Relaxed structures from a DFT study of Co substituting for Ni at the (101) twin boundary in MnP-type NiSi

They can include metastable forms and reference structures, such as a clean host or a free molecule. Learned potentials proposed many of the starting structures, and made any amorphous part.

A periodic cell (CoNi111Si112), relaxed in r2SCAN with the first 40 atoms held:
224
Lattice="6.6893 7.5588 0 -6.6893 7.5588 0 0 0 26.6576" pbc="T T T"
Si -4.18 5.128 0.208
Si 2.509 5.129 0.208
Si -0.836 4.463 0.3
Ni -2.244 6.385 0.345
Ni 0.572 6.385 0.345
Ni 4.445 6.385 0.345
Si -0.836 12.023 0.3
Ni 0.572 13.943 0.345
Ni -2.636 4.137 1.7
Ni 0.964 4.137 1.699
Ni -2.636 11.696 1.7
Ni 0.964 11.696 1.699
Si 0.841 1.821 1.822
Ni -4.182 7.773 1.778
Ni 2.507 7.773 1.778
Si -2.514 9.378 1.822
Si 0.841 9.38 1.822
Si 4.175 9.378 1.822
Ni -0.835 7.816 1.908
Ni 5.854 7.816 1.908
Ni -0.835 4.036 24.75
Ni -0.835 11.595 24.75
Si -2.514 5.599 24.836
Si 0.841 5.6 24.835
Si 4.175 5.599 24.836
Si 0.841 13.159 24.835
Ni 2.507 3.994 24.88
Ni 2.507 11.553 24.88
Ni -5.725 7.917 24.958
Ni -2.636 7.916 24.958
Ni 0.964 7.916 24.958
Ni 4.053 7.916 24.958
Ni -2.244 2.605 26.313
Ni 0.572 2.605 26.313
Ni -2.244 10.165 26.313
Ni 0.572 10.164 26.313
Si -0.836 8.243 26.357
Si 5.853 8.243 26.357
Si -4.18 8.908 26.449
Si 2.509 8.908 26.449
Si -2.507 6.303 2.585
Si 0.832 6.302 2.584
Si 4.183 6.303 2.585
Si 0.831 13.86 2.585
Si -0.837 4.367 3.193
Si -0.837 11.925 3.195
Si 2.508 4.402 3.314
Si 2.507 11.961 3.316
Si -4.183 8.86 3.83
Si 2.507 8.86 3.829
Si -0.837 1.301 3.884
Si -0.837 8.859 3.886
Ni -2.505 2.865 4.026
Ni 0.829 2.866 4.025
Ni -2.506 10.422 4.028
Ni 0.829 10.424 4.027
Ni -4.186 6.608 4.135
Ni -0.836 6.572 4.139
Ni 2.506 6.608 4.133
Ni -0.836 14.132 4.14
Ni -0.834 4.367 5.502
Ni 2.506 4.363 5.541
Ni -5.849 8.214 5.46
Ni -2.516 8.211 5.458
Ni 0.843 8.214 5.46
Ni 4.175 8.212 5.454
Ni -0.834 11.926 5.505
Ni 2.507 11.925 5.544
Si -2.507 5.946 5.681
Si 4.182 5.946 5.68
Si 0.835 5.954 5.694
Si 0.834 13.515 5.701
Si -2.507 2.855 6.294
Si 0.831 2.858 6.298
Si -2.509 10.412 6.295
Si 0.831 10.419 6.299
Si -4.189 8.489 7.038
Si -0.833 8.485 7.028
Si 2.507 8.494 7.033
Si 5.854 8.485 7.027
Si -0.837 5.393 7.637
Si 2.505 5.397 7.644
Si -0.839 12.952 7.642
Si -4.187 5.403 7.651
Ni -5.86 6.979 7.839
Ni -2.511 6.983 7.785
Ni 0.836 6.981 7.825
Ni 4.175 6.979 7.783
Ni -0.845 3.133 7.869
Ni 2.51 3.132 7.87
Ni -0.846 10.689 7.865
Ni 2.512 10.698 7.87
Ni -2.51 4.745 9.195
Ni 4.177 4.73 9.188
Ni 0.839 4.775 9.189
Ni 0.832 12.34 9.194
Ni -4.195 8.477 9.308
Ni -0.821 8.483 9.3
Ni 2.502 8.486 9.299
Ni 5.852 8.489 9.291
Si 0.834 2.489 9.443
Si 0.838 10.055 9.443
Si -2.51 10.037 9.495
Si 4.176 10.053 9.493
Si -2.504 6.95 10.013
Si 4.195 6.941 10.011
Si 0.846 6.982 10.137
Si -5.881 6.993 10.171
Si 2.506 5.042 10.747
Si -4.185 5.051 10.749
Si -0.828 5.05 10.743
Si -0.843 12.636 10.749
Ni 0.824 3.527 11.422
Ni 0.826 11.101 11.418
Si -0.85 1.933 11.501
Ni -2.497 3.577 11.545
Si -4.18 9.53 11.505
Si -0.841 9.527 11.503
Si 2.515 9.541 11.504
Ni -2.504 11.131 11.537
Ni -4.036 7.213 11.635
Ni -0.958 7.211 11.628
Ni 2.655 7.22 11.626
Co 5.705 7.204 11.617
Ni -0.564 4.966 12.986
Ni 2.258 4.966 12.984
Si -5.88 6.915 12.986
Si 0.848 6.889 13.02
Ni -0.571 12.524 12.991
Ni 2.239 12.535 12.988
Si -2.503 6.217 13.123
Si 4.203 6.25 13.118
Si -2.506 10.011 13.527
Si 4.178 10.008 13.533
Si 0.841 3.105 13.63
Si 0.833 10.673 13.626
Ni -0.587 1.19 13.683
Ni -4.437 8.744 13.67
Ni -0.571 8.743 13.671
Ni 2.238 8.753 13.67
Ni -0.959 3.428 15.028
Ni 2.64 3.43 15.029
Ni -0.966 10.991 15.026
Ni 2.633 10.99 15.028
Si 2.52 5.749 15.148
Ni -2.506 7.349 15.11
Ni 4.182 7.358 15.117
Si -4.175 5.747 15.154
Si -0.84 5.745 15.152
Ni -5.852 7.306 15.221
Ni 0.838 7.31 15.232
Si -0.844 13.306 15.155
Si -0.827 1.264 15.919
Si -4.183 8.82 15.909
Si -0.832 8.823 15.91
Si 2.505 8.825 15.912
Si 0.841 3.198 16.524
Si 0.834 10.76 16.522
Si -2.507 3.167 16.642
Si -2.506 10.723 16.645
Si -2.507 6.263 17.159
Si 0.838 6.267 17.209
Si 4.181 6.266 17.162
Si 0.838 13.827 17.205
Ni -0.827 4.7 17.355
Ni 2.505 4.703 17.357
Ni -0.829 12.262 17.357
Ni 2.503 12.261 17.357
Ni 0.84 0.993 17.468
Ni -2.506 8.517 17.462
Ni 4.183 8.52 17.464
Ni 0.835 8.553 17.466
Ni 0.836 3.201 18.833
Ni -4.176 6.914 18.785
Ni -0.841 6.911 18.788
Ni 2.513 6.915 18.785
Ni 5.85 6.912 18.789
Ni 0.833 10.76 18.832
Ni -2.508 3.203 18.872
Ni -2.507 10.762 18.872
Si -0.835 1.613 19.022
Si -4.181 9.179 19.01
Si -0.836 9.171 19.022
Si 2.506 9.18 19.009
Si -0.832 4.706 19.628
Si 2.506 4.713 19.624
Si -0.832 12.267 19.629
Si 2.506 12.271 19.624
Si -5.855 6.64 20.358
Si -2.505 6.634 20.361
Si 0.833 6.64 20.357
Si 4.184 6.635 20.361
Si 0.837 2.175 20.964
Si -2.506 9.727 20.977
Si 0.836 9.734 20.964
Si 4.183 9.726 20.977
Ni -4.18 8.144 21.114
Ni 2.509 8.144 21.113
Ni -2.514 4.432 21.2
Ni 0.842 4.436 21.197
Ni -0.834 8.145 21.155
Ni 5.856 8.146 21.155
Ni -2.513 11.992 21.201
Ni 0.842 11.994 21.198
Ni -0.836 2.794 22.518
Ni -4.183 10.388 22.524
Ni -0.836 10.353 22.518
Ni 2.507 10.388 22.524
Ni -5.859 6.645 22.63
Ni -2.504 6.643 22.63
Ni 0.83 6.644 22.63
Ni 4.185 6.644 22.63
Si -4.181 5.081 22.829
Si -0.836 5.08 22.773
Si 2.508 5.081 22.829
Si -0.836 12.639 22.773
Si -4.181 8.182 23.342
Si 2.507 8.181 23.342
Si -0.836 8.146 23.463
Si 5.853 8.146 23.463
Si 0.832 2.522 24.073
Si -2.506 10.082 24.073
Si 0.832 10.081 24.073
Si 4.184 10.082 24.073

A periodic cell (CoNi111Si112), relaxed in r2SCAN with the first 40 atoms held:
224
Lattice="6.6893 7.5588 0 -6.6893 7.5588 0 0 0 26.6576" pbc="T T T"
Si -4.18 5.128 0.208
Si 2.509 5.129 0.208
Si -0.836 4.463 0.3
Ni -2.244 6.385 0.345
Ni 0.572 6.385 0.345
Ni 4.445 6.385 0.345
Si -0.836 12.023 0.3
Ni 0.572 13.943 0.345
Ni -2.636 4.137 1.7
Ni 0.964 4.137 1.699
Ni -2.636 11.696 1.7
Ni 0.964 11.696 1.699
Si 0.841 1.821 1.822
Ni -4.182 7.773 1.778
Ni 2.507 7.773 1.778
Si -2.514 9.378 1.822
Si 0.841 9.38 1.822
Si 4.175 9.378 1.822
Ni -0.835 7.816 1.908
Ni 5.854 7.816 1.908
Ni -0.835 4.036 24.75
Ni -0.835 11.595 24.75
Si -2.514 5.599 24.836
Si 0.841 5.6 24.835
Si 4.175 5.599 24.836
Si 0.841 13.159 24.835
Ni 2.507 3.994 24.88
Ni 2.507 11.553 24.88
Ni -5.725 7.917 24.958
Ni -2.636 7.916 24.958
Ni 0.964 7.916 24.958
Ni 4.053 7.916 24.958
Ni -2.244 2.605 26.313
Ni 0.572 2.605 26.313
Ni -2.244 10.165 26.313
Ni 0.572 10.164 26.313
Si -0.836 8.243 26.357
Si 5.853 8.243 26.357
Si -4.18 8.908 26.449
Si 2.509 8.908 26.449
Si -2.505 6.303 2.585
Si 0.832 6.301 2.585
Si 4.182 6.303 2.585
Si 0.832 13.861 2.584
Si -0.835 4.367 3.194
Si -0.837 11.926 3.192
Si 2.508 4.402 3.317
Si 2.508 11.961 3.315
Si -4.181 8.86 3.83
Si 2.507 8.861 3.828
Si -0.836 1.301 3.885
Si -0.836 8.859 3.886
Ni -2.504 2.865 4.026
Ni 0.83 2.865 4.027
Ni -2.505 10.422 4.028
Ni 0.83 10.424 4.025
Ni -4.183 6.608 4.134
Ni -0.834 6.572 4.141
Ni 2.505 6.608 4.134
Ni -0.836 14.131 4.139
Ni -0.832 4.367 5.504
Ni 2.508 4.366 5.546
Ni -5.848 8.214 5.46
Ni -2.511 8.21 5.458
Ni 0.845 8.214 5.46
Ni 4.175 8.212 5.454
Ni -0.832 11.923 5.5
Ni 2.508 11.925 5.543
Si -2.506 5.946 5.681
Si 4.183 5.946 5.68
Si 0.838 5.957 5.701
Si 0.836 13.513 5.694
Si -2.507 2.855 6.294
Si 0.834 2.86 6.3
Si -2.505 10.412 6.295
Si 0.834 10.417 6.298
Si -4.184 8.491 7.033
Si -0.828 8.483 7.033
Si 2.507 8.49 7.032
Si 5.854 8.488 7.028
Si -0.834 5.395 7.637
Si -0.837 12.948 7.63
Si -4.184 5.401 7.651
Si 2.507 5.4 7.655
Ni -5.86 6.981 7.824
Ni -2.508 6.983 7.785
Ni 0.836 6.979 7.839
Ni 4.185 6.979 7.783
Ni -0.843 3.136 7.865
Ni 2.515 3.133 7.869
Ni -0.841 10.688 7.866
Ni 2.514 10.695 7.873
Ni -2.504 4.745 9.195
Ni 0.838 4.781 9.194
Ni -2.501 12.289 9.188
Ni 0.83 12.334 9.189
Ni -4.196 8.484 9.3
Ni -0.821 8.477 9.308
Ni 2.51 8.49 9.291
Ni 5.86 8.486 9.3
Si 0.833 2.496 9.443
Si 0.837 10.048 9.442
Si -2.507 10.037 9.495
Si 4.185 10.053 9.493
Si -2.513 6.95 10.013
Si 4.167 6.941 10.011
Si -5.866 6.982 10.137
Si 0.862 6.993 10.172
Si -4.19 5.049 10.742
Si 2.516 5.076 10.749
Si -0.834 12.602 10.747
Si -0.832 5.052 10.75
Ni 0.844 3.542 11.418
Ni 0.845 11.086 11.422
Si -0.846 1.982 11.504
Ni -2.523 3.577 11.545
Si -4.179 9.528 11.503
Si -0.84 9.529 11.504
Si 2.519 9.493 11.501
Ni -2.515 11.131 11.537
Ni -4.06 7.21 11.627
Ni -0.983 7.214 11.636
Co 2.655 7.204 11.616
Ni 5.705 7.22 11.627
Ni -0.569 4.976 12.988
Ni 2.241 4.965 12.991
Si -5.865 6.889 13.02
Si 0.862 6.915 12.986
Ni -0.587 12.525 12.985
Ni 2.234 12.525 12.986
Si -2.516 6.217 13.123
Si 4.157 6.25 13.118
Si -2.512 10.011 13.526
Si 4.183 10.008 13.532
Si 0.839 3.114 13.626
Si 0.831 10.664 13.63
Ni -0.567 1.194 13.67
Ni -4.447 8.743 13.671
Ni -0.581 8.744 13.67
Ni 2.258 8.749 13.683
Ni -0.962 3.432 15.027
Ni 2.638 3.431 15.027
Ni -0.969 10.99 15.028
Ni 2.631 10.986 15.029
Ni -2.513 7.349 15.11
Ni 4.178 7.357 15.117
Si -0.851 13.307 15.148
Si -4.181 5.745 15.152
Si -0.845 5.747 15.154
Si 2.513 5.747 15.155
Ni -5.858 7.31 15.231
Ni 0.833 7.306 15.221
Si -0.833 1.267 15.912
Si -4.185 8.822 15.91
Si -0.835 8.82 15.908
Si 2.499 8.822 15.919
Si 0.837 3.2 16.522
Si 0.829 10.757 16.524
Si -2.508 3.166 16.643
Si -2.509 10.723 16.645
Si -2.51 6.262 17.159
Si 0.834 6.269 17.205
Si 4.18 6.266 17.162
Si 0.834 13.826 17.21
Ni -0.83 4.701 17.357
Ni 2.502 4.703 17.357
Ni -0.832 12.261 17.357
Ni 2.499 12.259 17.355
Ni 0.835 0.995 17.466
Ni -2.508 8.516 17.462
Ni 4.182 8.52 17.464
Ni 0.83 8.552 17.468
Ni 0.834 3.201 18.831
Ni -4.178 6.914 18.784
Ni -0.843 6.911 18.788
Ni 2.51 6.915 18.785
Ni 5.847 6.912 18.79
Ni 0.831 10.76 18.833
Ni -2.51 3.202 18.872
Ni -2.511 10.762 18.873
Si -0.837 1.613 19.022
Si -4.184 9.179 19.009
Si -0.839 9.171 19.023
Si 2.504 9.18 19.009
Si -0.834 4.706 19.628
Si 2.504 4.713 19.625
Si -0.835 12.266 19.629
Si 2.504 12.271 19.623
Si -5.857 6.639 20.358
Si -2.508 6.634 20.361
Si 0.831 6.64 20.358
Si 4.181 6.635 20.361
Si 0.835 2.175 20.964
Si -2.508 9.727 20.977
Si 0.835 9.733 20.964
Si 4.181 9.726 20.977
Ni -4.181 8.144 21.114
Ni 2.507 8.144 21.114
Ni -2.515 4.432 21.2
Ni 0.841 4.435 21.198
Ni -0.836 8.145 21.155
Ni 5.854 8.145 21.154
Ni -2.515 11.992 21.201
Ni 0.841 11.994 21.197
Ni -0.837 2.794 22.518
Ni -4.184 10.388 22.524
Ni -0.837 10.353 22.518
Ni 2.506 10.388 22.524
Ni -5.86 6.644 22.63
Ni -2.505 6.643 22.629
Ni 0.829 6.644 22.63
Ni 4.184 6.644 22.63
Si -4.182 5.081 22.829
Si -0.838 5.08 22.773
Si 2.507 5.081 22.829
Si -0.837 12.639 22.773
Si -4.182 8.181 23.342
Si 2.507 8.181 23.342
Si -0.837 8.146 23.464
Si 5.853 8.146 23.463
Si 0.832 2.522 24.073
Si -2.506 10.082 24.073
Si 0.832 10.081 24.073
Si 4.183 10.082 24.073

A periodic cell (CoNi111Si112), relaxed in r2SCAN with the first 40 atoms held:
224
Lattice="6.6893 7.5588 0 -6.6893 7.5588 0 0 0 26.6576" pbc="T T T"
Si -4.18 5.128 0.208
Si 2.509 5.129 0.208
Si -0.836 4.463 0.3
Ni -2.244 6.385 0.345
Ni 0.572 6.385 0.345
Ni 4.445 6.385 0.345
Si -0.836 12.023 0.3
Ni 0.572 13.943 0.345
Ni -2.636 4.137 1.7
Ni 0.964 4.137 1.699
Ni -2.636 11.696 1.7
Ni 0.964 11.696 1.699
Si 0.841 1.821 1.822
Ni -4.182 7.773 1.778
Ni 2.507 7.773 1.778
Si -2.514 9.378 1.822
Si 0.841 9.38 1.822
Si 4.175 9.378 1.822
Ni -0.835 7.816 1.908
Ni 5.854 7.816 1.908
Ni -0.835 4.036 24.75
Ni -0.835 11.595 24.75
Si -2.514 5.599 24.836
Si 0.841 5.6 24.835
Si 4.175 5.599 24.836
Si 0.841 13.159 24.835
Ni 2.507 3.994 24.88
Ni 2.507 11.553 24.88
Ni -5.725 7.917 24.958
Ni -2.636 7.916 24.958
Ni 0.964 7.916 24.958
Ni 4.053 7.916 24.958
Ni -2.244 2.605 26.313
Ni 0.572 2.605 26.313
Ni -2.244 10.165 26.313
Ni 0.572 10.164 26.313
Si -0.836 8.243 26.357
Si 5.853 8.243 26.357
Si -4.18 8.908 26.449
Si 2.509 8.908 26.449
Si -2.506 6.303 2.585
Si 0.831 6.301 2.585
Si 4.183 6.303 2.585
Si 0.832 13.86 2.585
Si -0.836 4.366 3.195
Si -0.836 11.925 3.194
Si 2.507 4.402 3.316
Si 2.507 11.96 3.316
Si -4.182 8.86 3.83
Si 2.507 8.861 3.829
Si -0.836 1.301 3.885
Si -0.836 8.859 3.885
Ni -2.505 2.864 4.029
Ni 0.83 2.865 4.029
Ni -2.505 10.423 4.027
Ni 0.83 10.424 4.029
Ni -4.184 6.608 4.134
Ni -0.836 6.572 4.14
Ni 2.505 6.609 4.133
Ni -0.836 14.132 4.139
Ni -0.833 4.365 5.505
Ni 2.509 4.365 5.544
Ni -5.847 8.215 5.461
Ni -2.514 8.211 5.456
Ni 0.843 8.215 5.461
Ni 4.176 8.212 5.458
Ni -0.834 11.925 5.503
Ni 2.507 11.923 5.545
Si -2.507 5.945 5.68
Si 4.183 5.948 5.679
Si 0.837 5.955 5.696
Si 0.835 13.514 5.696
Si -2.506 2.856 6.298
Si 0.836 2.86 6.303
Si -2.506 10.413 6.295
Si 0.829 10.419 6.303
Si -4.183 8.492 7.035
Si -0.834 8.486 7.03
Si 2.505 8.493 7.035
Si 5.857 8.488 7.03
Si -0.835 5.392 7.638
Si 2.506 5.4 7.649
Si -0.837 12.951 7.635
Si -4.186 5.399 7.652
Ni -5.857 6.982 7.826
Ni -2.509 6.98 7.781
Ni 0.833 6.982 7.826
Ni 4.18 6.984 7.786
Ni -0.839 3.132 7.869
Ni 2.521 3.133 7.874
Ni -0.851 10.689 7.87
Ni 2.509 10.694 7.874
Ni -2.507 4.739 9.195
Ni 0.84 4.776 9.194
Ni 4.183 4.753 9.184
Ni 0.83 12.335 9.194
Ni -4.18 8.485 9.3
Ni -0.835 8.484 9.3
Ni 2.499 8.483 9.302
Ni 5.863 8.483 9.302
Si 0.843 2.487 9.448
Si 0.829 10.046 9.449
Si 4.181 10.044 9.498
Si -2.508 10.066 9.55
Si -2.508 6.951 10.01
Si 4.181 6.951 10.015
Si -5.856 6.979 10.138
Si 0.838 6.979 10.138
Si -4.181 5.051 10.744
Si -0.835 5.052 10.745
Si 2.52 5.024 10.753
Si -0.847 12.584 10.754
Ni 0.821 3.533 11.422
Ni 0.849 11.092 11.422
Si -0.845 1.964 11.504
Si 2.514 9.523 11.504
Si -4.157 9.553 11.508
Si -0.863 9.553 11.508
Ni -2.509 3.572 11.553
Ni -4.048 7.222 11.626
Ni -0.969 7.222 11.627
Ni 2.639 7.205 11.632
Ni 5.722 7.205 11.633
Co -2.51 11.138 11.56
Ni -0.571 4.967 12.986
Ni 2.215 4.957 12.991
Si -5.847 6.894 13.022
Si 0.83 6.893 13.022
Ni -0.543 12.516 12.991
Ni 2.243 12.527 12.985
Si 4.18 6.129 13.091
Si -2.509 6.222 13.119
Si -2.509 10.024 13.515
Si 4.181 9.975 13.534
Si 0.83 3.102 13.631
Si 0.843 10.661 13.631
Ni -0.565 1.181 13.671
Ni -4.447 8.746 13.673
Ni -0.569 8.746 13.673
Ni 2.237 8.74 13.671
Ni -0.973 3.427 15.026
Ni 2.631 3.426 15.03
Ni -0.958 10.985 15.029
Ni 2.645 10.986 15.027
Ni 4.18 7.336 15.076
Ni -2.509 7.353 15.107
Si -4.174 5.747 15.151
Si -0.846 5.746 15.152
Si 2.51 5.742 15.151
Ni -5.854 7.307 15.236
Ni 0.836 7.308 15.236
Si -0.84 13.301 15.152
Si -0.838 1.257 15.908
Si -4.186 8.822 15.911
Si -0.831 8.823 15.911
Si 2.51 8.815 15.908
Si 0.829 3.197 16.521
Si 0.842 10.756 16.521
Si -2.507 3.158 16.647
Si -2.507 10.724 16.64
Si 4.181 6.263 17.146
Si -2.508 6.266 17.157
Si 0.836 6.265 17.212
Si 0.836 13.823 17.212
Ni -0.832 4.701 17.356
Ni 2.503 4.7 17.355
Ni -0.829 12.259 17.355
Ni 2.505 12.26 17.356
Ni 0.832 0.993 17.467
Ni -2.507 8.518 17.46
Ni 4.183 8.512 17.461
Ni 0.838 8.551 17.467
Ni 0.832 3.2 18.83
Ni -4.176 6.914 18.784
Ni -0.842 6.91 18.788
Ni 2.516 6.913 18.784
Ni 5.844 6.91 18.788
Ni 0.835 10.759 18.83
Ni -2.509 3.202 18.874
Ni -2.509 10.76 18.869
Si -0.838 1.611 19.022
Si -4.184 9.179 19.007
Si -0.836 9.171 19.02
Si 2.507 9.178 19.009
Si -0.833 4.707 19.629
Si 2.506 4.711 19.622
Si -0.834 12.264 19.627
Si 2.505 12.271 19.624
Si -5.858 6.639 20.356
Si -2.506 6.634 20.361
Si 0.834 6.639 20.356
Si 4.183 6.631 20.362
Si 0.836 2.174 20.963
Si -2.507 9.725 20.975
Si 0.836 9.733 20.963
Si 4.182 9.726 20.977
Ni -4.181 8.144 21.113
Ni 2.509 8.143 21.113
Ni -2.514 4.432 21.2
Ni 0.843 4.435 21.196
Ni -0.834 8.145 21.154
Ni 5.855 8.144 21.154
Ni -2.514 11.99 21.201
Ni 0.841 11.994 21.196
Ni -0.836 2.794 22.517
Ni -4.183 10.388 22.523
Ni -0.836 10.352 22.518
Ni 2.506 10.388 22.523
Ni -5.86 6.644 22.629
Ni -2.504 6.643 22.629
Ni 0.83 6.644 22.629
Ni 4.185 6.643 22.63
Si -4.182 5.081 22.828
Si -0.836 5.08 22.773
Si 2.507 5.08 22.828
Si -0.837 12.638 22.773
Si -4.182 8.181 23.341
Si 2.507 8.181 23.342
Si -0.836 8.146 23.463
Si 5.853 8.146 23.463
Si 0.832 2.522 24.072
Si -2.506 10.082 24.073
Si 0.832 10.081 24.073
Si 4.183 10.082 24.073

A periodic cell (CoNi111Si112), relaxed in r2SCAN with the first 40 atoms held:
224
Lattice="6.6893 7.5588 0 -6.6893 7.5588 0 0 0 26.6576" pbc="T T T"
Si -4.18 5.128 0.208
Si 2.509 5.129 0.208
Si -0.836 4.463 0.3
Ni -2.244 6.385 0.345
Ni 0.572 6.385 0.345
Ni 4.445 6.385 0.345
Si -0.836 12.023 0.3
Ni 0.572 13.943 0.345
Ni -2.636 4.137 1.7
Ni 0.964 4.137 1.699
Ni -2.636 11.696 1.7
Ni 0.964 11.696 1.699
Si 0.841 1.821 1.822
Ni -4.182 7.773 1.778
Ni 2.507 7.773 1.778
Si -2.514 9.378 1.822
Si 0.841 9.38 1.822
Si 4.175 9.378 1.822
Ni -0.835 7.816 1.908
Ni 5.854 7.816 1.908
Ni -0.835 4.036 24.75
Ni -0.835 11.595 24.75
Si -2.514 5.599 24.836
Si 0.841 5.6 24.835
Si 4.175 5.599 24.836
Si 0.841 13.159 24.835
Ni 2.507 3.994 24.88
Ni 2.507 11.553 24.88
Ni -5.725 7.917 24.958
Ni -2.636 7.916 24.958
Ni 0.964 7.916 24.958
Ni 4.053 7.916 24.958
Ni -2.244 2.605 26.313
Ni 0.572 2.605 26.313
Ni -2.244 10.165 26.313
Ni 0.572 10.164 26.313
Si -0.836 8.243 26.357
Si 5.853 8.243 26.357
Si -4.18 8.908 26.449
Si 2.509 8.908 26.449
Si -2.507 6.303 2.585
Si 0.831 6.301 2.585
Si 4.183 6.303 2.585
Si 0.831 13.86 2.585
Si -0.836 4.366 3.193
Si -0.836 11.925 3.195
Si 2.507 4.402 3.315
Si 2.507 11.96 3.316
Si -4.182 8.86 3.829
Si 2.507 8.86 3.829
Si -0.837 1.3 3.885
Si -0.836 8.859 3.885
Ni -2.506 2.864 4.028
Ni 0.83 2.864 4.027
Ni -2.505 10.422 4.028
Ni 0.829 10.423 4.028
Ni -4.184 6.608 4.134
Ni -0.836 6.572 4.138
Ni 2.506 6.608 4.133
Ni -0.837 14.131 4.14
Ni -0.834 4.365 5.501
Ni 2.508 4.364 5.542
Ni -5.847 8.213 5.46
Ni -2.513 8.211 5.455
Ni 0.842 8.215 5.461
Ni 4.174 8.211 5.455
Ni -0.834 11.924 5.504
Ni 2.508 11.923 5.545
Si -2.506 5.946 5.68
Si 4.182 5.946 5.681
Si 0.836 5.954 5.692
Si 0.836 13.511 5.695
Si -2.505 2.854 6.296
Si 0.832 2.858 6.299
Si -2.509 10.413 6.296
Si 0.832 10.42 6.303
Si -4.184 8.49 7.032
Si -0.835 8.487 7.03
Si 2.506 8.493 7.034
Si 5.855 8.485 7.028
Si -0.837 5.391 7.633
Si 2.505 5.399 7.647
Si -0.841 12.95 7.639
Si -4.181 5.399 7.652
Ni -5.857 6.977 7.824
Ni -2.508 6.98 7.783
Ni 0.832 6.983 7.824
Ni 4.178 6.981 7.783
Ni -0.839 3.128 7.866
Ni 2.507 3.132 7.87
Ni -0.847 10.691 7.869
Ni 2.516 10.694 7.874
Ni -2.499 4.738 9.199
Ni 4.174 4.738 9.199
Ni 0.834 4.784 9.178
Ni 0.835 12.336 9.191
Ni -4.188 8.477 9.295
Ni -0.833 8.485 9.302
Ni 2.505 8.485 9.301
Ni 5.859 8.477 9.296
Si 0.835 10.048 9.444
Si 0.835 2.495 9.472
Si -2.517 10.043 9.504
Si 4.188 10.043 9.504
Si -2.505 6.941 10.012
Si 4.177 6.94 10.012
Si -5.855 6.986 10.135
Si 0.835 6.986 10.133
Si -4.182 5.047 10.744
Si -0.836 12.607 10.745
Si -0.81 5.028 10.755
Si 2.481 5.027 10.753
Co 0.835 3.527 11.421
Ni 0.834 11.094 11.421
Si -0.812 1.984 11.507
Si -4.209 9.543 11.507
Si -0.847 9.531 11.505
Si 2.515 9.531 11.505
Ni -2.508 3.576 11.551
Ni -4.052 7.218 11.624
Ni -0.965 7.214 11.627
Ni 2.636 7.214 11.626
Ni 5.722 7.218 11.626
Ni -2.512 11.135 11.551
Ni -0.576 4.981 12.997
Ni 2.246 4.982 12.996
Si -5.854 6.894 13.019
Si 0.836 6.895 13.021
Ni -0.572 12.529 12.985
Ni 2.242 12.529 12.985
Si -2.511 6.235 13.126
Si 4.181 6.235 13.125
Si -2.512 9.998 13.534
Si 4.184 9.999 13.534
Si 0.836 3.1 13.59
Si 0.836 10.671 13.629
Ni -0.585 1.17 13.679
Ni -4.433 8.729 13.679
Ni -0.572 8.748 13.672
Ni 2.244 8.748 13.672
Ni -0.954 3.428 15.026
Ni 2.625 3.428 15.027
Ni -0.965 10.991 15.027
Ni 2.636 10.991 15.028
Ni -2.507 7.357 15.117
Ni 4.177 7.357 15.117
Si -0.844 5.748 15.156
Si 2.513 5.748 15.156
Si -4.174 5.75 15.152
Ni -5.854 7.308 15.234
Ni 0.835 7.314 15.233
Si -0.847 13.309 15.152
Si -0.831 1.266 15.914
Si -4.187 8.825 15.915
Si -0.832 8.827 15.913
Si 2.504 8.827 15.913
Si 0.835 3.198 16.523
Si 0.835 10.761 16.522
Si -2.503 3.168 16.64
Si -2.512 10.727 16.64
Si -2.506 6.266 17.16
Si 0.836 6.271 17.211
Si 4.178 6.266 17.16
Si 0.836 13.825 17.212
Ni -0.827 4.703 17.358
Ni 2.5 4.703 17.358
Ni -0.832 12.262 17.356
Ni 2.505 12.262 17.356
Ni 0.835 0.994 17.47
Ni -2.507 8.52 17.463
Ni 4.183 8.52 17.463
Ni 0.835 8.556 17.47
Ni 0.833 3.202 18.833
Ni -4.176 6.915 18.785
Ni -0.842 6.913 18.791
Ni 2.512 6.916 18.787
Ni 5.847 6.912 18.789
Ni 0.833 10.762 18.832
Ni -2.508 3.203 18.87
Ni -2.51 10.762 18.87
Si -0.837 1.613 19.023
Si -4.183 9.18 19.009
Si -0.837 9.174 19.022
Si 2.507 9.181 19.009
Si -0.833 4.708 19.63
Si 2.505 4.714 19.625
Si -0.834 12.266 19.628
Si 2.506 12.272 19.623
Si -5.857 6.64 20.357
Si -2.507 6.635 20.362
Si 0.833 6.64 20.359
Si 4.183 6.635 20.362
Si 0.836 2.175 20.964
Si -2.508 9.727 20.977
Si 0.836 9.734 20.964
Si 4.183 9.727 20.977
Ni -4.181 8.145 21.114
Ni 2.509 8.145 21.114
Ni -2.514 4.433 21.201
Ni 0.842 4.436 21.198
Ni -0.835 8.146 21.155
Ni 5.855 8.146 21.155
Ni -2.514 11.992 21.201
Ni 0.842 11.995 21.196
Ni -0.836 2.794 22.518
Ni -4.183 10.389 22.524
Ni -0.836 10.353 22.518
Ni 2.506 10.388 22.524
Ni -5.86 6.645 22.63
Ni -2.505 6.644 22.63
Ni 0.83 6.645 22.631
Ni 4.185 6.644 22.631
Si -4.182 5.081 22.829
Si -0.837 5.081 22.773
Si 2.508 5.082 22.829
Si -0.836 12.639 22.773
Si -4.182 8.182 23.342
Si 2.507 8.182 23.342
Si -0.836 8.147 23.463
Si 5.853 8.147 23.464
Si 0.832 2.523 24.073
Si -2.506 10.082 24.073
Si 0.832 10.081 24.073
Si 4.183 10.082 24.073
